missing oxygen atom in amorphous In-Ga-Zn oxide with In, Ga and Zn in the atomic ratio 10:1:1, averaged over 7 O sites, each coordinated by 4 In | HSE06 hybrid DFT (remark: a learned potential made the glass; not checked against measurements; the RPA puts such levels lower in energy; leaves out sites that trap nothing; some of its traps are shallow in r2SCAN, and may ionise in a larger cell) | transition level below conduction band (+2/0, after any downhill hop at each charge) -0.74 eV
the reaction SiHCl3* → SiCl3* + H* on Si-terminated PtSi(011) (axes b < a < c) precovered with 5.1 F per nm², 1.58 nm² cell | RPBE//rev-vdW-DF2 | energy of the transition state relative to the gas-phase reactant 1.59 eV
bare monoclinic ZrO2(001), etch step *Zr + *OH + HBr(g) → *Zr-Br + H2O(g) (HBr turning OH into H2O; once the site has reacted with 1 HBr), 1.07 nm² cell | r2SCAN+rVV10 (remark: not checked against measurements; a lower path may exist; the barrier may be largely the molecule's release from another site; the path doesn't form the gaseous product; the surface is metastable, as it has a lower form) | activation barrier (from the adsorbed state) 0.71 eV | transition-state energy (relative to the separated reactants) 0.20 eV
Si2N2O (space group Cmc21), Cu on Si's site, net spin 4 μB at charge +1 and 3 μB at charge 0 | DD-r2SCAN | transition level above valence band (+1/0) 1.44 eV | transition level below conduction band (+1/0) 6.60 eV
copper dialuminide (space group I4/mcm), C16 structure, uniaxial tension along [001], all other stress components relaxed | r2SCAN meta-GGA | Young's modulus (at small strain) 169 GPa
Si vacancy near the interface in a HfO2/SiO2/Si(110) stack, 6.5 Å into the silicon beneath its SiO2-covered top (110) surface (interface 1), position bonded to 4 Si | HSE06 hybrid DFT (remark: one site in one model; this method missed its lab check) | isotropic Si-29 hyperfine coupling of the atom with the most spin (charge state -1) -352.3 MHz
rock-salt MgO with 4 Be for Mg in 16 formula units, one quasi-random cell, (001) film clamped to the lattice of NbN, space group P1 | r2SCAN+rVV10 (remark: not checked against measurements; the rock-salt cell is far from its ideal form) | largest displacement of Be from its ideal site 0.91 Å
(Li, P) co-doped layered hexagonal GaN with 8.33% Li and 8.33% P on the cation sites, layers held flat, zero pressure, one Ga40Li4P4N48 SQS | HSE06 on r2SCAN+rVV10 geometries (remark: this method missed its lab check) | calculated band gap (counting any defect levels) 2.27 eV